Calculated properties

| Formula | Case | Theory | Remark | Result |
|---|---|---|---|---|
| amorphous indium zinc oxide with an atomic In:Zn ratio of 1:2 | In atom (neighbours O at 2.08, 2.14, 2.15 and 2.18 Å; H at 1.87 Å; nearest metal In at 3.10 Å; 1.87 Å from the defect) at an O vacancy holding two H (charge 0; as two H on metals; the missing O was bonded to 2 In and 2 Zn; nearest metals In at 2.1 Å, Zn at 2.2 Å, Zn at 2.4 Å, In at 2.8 Å and Zn at 3.0 Å) | LAK ΔSCF on r2SCAN geometries | not checked against measurements; a learned potential made the glass; includes a lasting rearrangement of the glass | E<sub>B</sub>(In 3d) − ⟨E<sub>B</sub>(In 3d, defect-free film)⟩ 0.01 eV |
| interstitial oxygen close to the interface of SiO<sub>2</sub> with the (11-20) face of 4H-SiC | 0.8 Å deep in the amorphous SiO<sub>2</sub> measured from interface #1, number of Si bonds 2 for charge 0 e and 2 for charge -2 e | HISS | one site in one model; shallow levels aren't counted; includes a wider rearrangement of the stack; the defect moves or rebonds away from this site; its depth differs with its charge | most stable defect charge state at the valence-band edge of 4H-SiC 0.00 e; stable charge state at the CBM of 4H-SiC -2 e |
| tungsten thermal ALD on the W(110) surface by alternating W(CH<sub>3</sub>)<sub>6</sub> and CH<sub>3</sub>CH(CH<sub>3</sub>)OH pulses | doses: 10 Pa for 2 s then 100 Pa for 10 s, with 5 s purges | a mean-field microkinetic model on optB88-vdW//rev-vdW-DF2 (worse than guessing on published processes) | this model missed its lab check; the model has no sink for the precursor's carbon, so any that stays limits growth; saturation is unsure, as dense layers rebuild the surface; no growth of W, with solid C favoured; that may be false, as this functional puts deposition too far uphill | net W deposition per ALD cycle at 100 °C 0.00 atoms/nm²; net W deposition per ALD cycle at 200 °C 0.00 atoms/nm²; net W deposition per ALD cycle at 300 °C 0.00 atoms/nm²; net W deposition per ALD cycle at 400 °C 0.00 atoms/nm² |
| IrF<sub>6</sub>* + H* -> IrF<sub>5</sub>* + HF* on Ir (100) | - | optB88-vdW//rev-vdW-DF2 | this method puts whole depositions too far uphill | reaction energy E<sub>rxn</sub>, non-interacting separate adsorbates -0.88 eV |